{"formula": "gas-phase reaction HN(CH3)2 + Si(OCH3)(OSiH3)3 → Si(OH)(OSiH3)3 + N(CH3)3", "case": "second reactant: a molecular model of a methoxy group; surface modeled: silica", "xc": "transition-state theory with Eckart tunneling on ωB97M-V//ωB97X-D3(BJ)", "remark": "not checked against measurements", "log10 of the rate constant in cm³ molecule⁻¹ s⁻¹ (100 °C, high-pressure limit)": -51.0, "log10 of the rate constant in cm³ molecule⁻¹ s⁻¹ (200 °C, high-pressure limit)": -43.5, "log10 of the rate constant in cm³ molecule⁻¹ s⁻¹ (300 °C, high-pressure limit)": -38.5, "log10 of the rate constant in cm³ molecule⁻¹ s⁻¹ (400 °C, high-pressure limit)": -34.9}
{"formula": "aqueous cleavage of the Si-O bond of Si(OH)-O at a corner of the cube Si8O12, whose other corners bear H (a cluster model of SiO2) by water", "case": "3 further explicit waters, in pure water, associative path", "xc": "r2SCAN-D4/SMD//B3LYP-D4", "remark": "this method missed its lab check", "Gibbs energy barrier at 25 °C (largest rise from the reactants or any minimum reached first) [kJ/mol]": 86.6, "log10 of the Eyring rate per bond in s⁻¹ (25 °C, in pure water)": -2.4}
{"formula": "Hf0.25Zr0.75O2 in the polar orthorhombic phase (space group Pca2_1, No. 29) with uncompensated V_O on 4.69% of O sites", "case": "stress-free, one quasi-random Zr24Hf8O61 cell, single domain, axis 1 the long one and 3 along the polarization as counted from fluorite", "xc": "LDA", "remark": "not checked against measurements", "elastic constant C11 [GPa]": 390, "elastic constant C22 [GPa]": 369, "elastic constant C33 [GPa]": 310, "elastic constant C23 [GPa]": 120, "elastic constant C13 [GPa]": 124, "elastic constant C12 [GPa]": 167}
{"formula": "amorphous InZnO_x (In/Zn = 1/1)", "case": "Zn atom (bonded to 4 O; 3.69 Å from the defect) at an O vacancy (charge 0; the missing O was bonded to 2 In and 1 Zn; nearest metals In at 1.7 Å, Zn at 1.7 Å, In at 1.8 Å, Zn at 3.4 Å and Zn at 3.5 Å)", "xc": "r2SCAN", "remark": "not checked against measurements; a learned potential made the glass; with the core hole its sign may differ", "initial-state Zn 1s binding-energy shift (relative to its element's mean in the defect-free film) [eV]": 0.15, "initial-state Zn 1s binding-energy shift (relative to the same atom without the defect) [eV]": 0.06}
{"formula": "amorphous InGaZnO4 (cooled at 3 K/ps)", "case": "In atom (bonded to 5 O; 3.51 Å from the defect) at interstitial H (charge -1; as a hydroxyl; nearest metals In at 2.5 Å, In at 2.5 Å, In at 2.7 Å, Zn at 2.8 Å and Zn at 2.8 Å)", "xc": "HSE06 on r2SCAN geometries", "remark": "such values missed their lab check, which had only other elements; a learned potential made the glass; it may ionize in a larger cell; metals trap two of the electrons, and in HSE06 such forms are almost never as stable as charge +1; includes a lasting rearrangement of the glass; the sign means little, as η is near 1", "quadrupole coupling C_Q of ¹¹⁵In [MHz]": 318}
{"formula": "BF2* → BF* + F* on Ir(111)", "xc": "RPBE//rev-vdW-DF2", "activation barrier from the adsorbed reactant [eV]": 1.08}
{"formula": "zinc-blende InP", "case": "interstitial phosphorus (P_i), charge +1", "xc": "r2SCAN", "remark": "such values missed their lab check, which had only other elements; one k-point can split like atoms by about 0.3 eV", "initial-state In 3d binding-energy shift from the perfect crystal (mean over 2 atoms 4.0 Å from the defect's centre) [eV]": 0.54, "initial-state In 3d binding-energy shift from the perfect crystal (mean over 2 atoms 4.2 Å from the defect's centre) [eV]": 0.16, "initial-state In 3d binding-energy shift from the perfect crystal (mean over 2 atoms 4.4 Å from the defect's centre) [eV]": 0.16, "initial-state In 3d binding-energy shift from the perfect crystal (one atom 4.5 Å from the defect's centre) [eV]": 0.36, "initial-state In 3d binding-energy shift from the perfect crystal (mean over 2 atoms 4.6 Å from the defect's centre) [eV]": 0.25, "initial-state P 2p binding-energy shift from the perfect crystal (mean over 2 atoms 4.6 Å from the defect's centre) [eV]": 0.23}
{"formula": "Pd–La pair (neutral atoms, isolated)", "case": "lowest electronic state found, relative to the separate atoms", "xc": "scalar-relativistic r2SCAN", "remark": "not checked against measurements; r2SCAN's free La atom has a configuration that isn't the lowest in CCSD(T)", "interaction energy (1.8 Å apart) [eV]": 1.164, "interaction energy (2 Å apart) [eV]": -2.612, "interaction energy (2.2 Å apart) [eV]": -3.791}
{"formula": "m-HfO2", "case": "substitutional tantalum impurity at the hafnium site (TaHf), charge 0, spin 1/2, about C1 symmetry, nucleus: Hf with 7 O at 2.05 to 2.25 Å, 3.44 Å from the atom with the most spin", "xc": "PBEsol on HSE06 geometries", "net spin on the atom (in its Voronoi cell) [electrons]": 0.021}
{"formula": "surface dissociation step O2(ad) → 2 O(ad) on rhodium(211) with a pre-existing oxygen coverage of 16.9 atoms per nm²", "case": "1.07 nm² cell", "xc": "optB88-vdW//rev-vdW-DF2", "remark": "the same calculation in rev-vdW-DF2 missed its lab check on clean surfaces' barriers; the surface itself rearranges; the layer rearranges into a higher form than its reference, and a lower one may exist; the layer has a lower arrangement that the search missed; may include a further rebuilding of the surface; the layer is metastable", "activation barrier from the adsorbed reactant [eV]": 0.27}
{"formula": "Hf2Si", "sg": "I4/mcm, no. 140", "case": "(101) top surface, current in that plane and perpendicular to [11-1], single crystal with fully diffuse surfaces", "xc": "r2SCAN + a Boltzmann size-effect model", "remark": "not checked against measurements; its bulk resistivity comes from a calculation that missed its lab check", "thin-film resistivity at 295 K (5 nm thick) [μΩ cm]": 67.0, "thin-film resistivity at 295 K (10 nm thick) [μΩ cm]": 49.3, "thin-film resistivity at 295 K (20 nm thick) [μΩ cm]": 39.7}
{"formula": "β-Si3N4(0001) with 6.0 OH and 6.0 NH per nm²", "case": "reaction O-H* + Hf(MeCp)2Me(OMe) → O-Hf(MeCp)2Me* + MeOH (Hf(MeCp)2Me(OMe) = methoxo(methyl)bis(methylcyclopentadienyl)hafnium), 1.50 nm² cell, gas at 10 Pa", "xc": "transition-state theory on r2SCAN+rVV10", "remark": "this method missed its lab check on sticking probabilities; the slab has a lower form", "log10 of the prefactor of the reaction from the adsorbed state in s⁻¹ (250 °C)": 11.0, "log10 of the rate constant of the reaction from the adsorbed state in s⁻¹ (250 °C)": 3.4}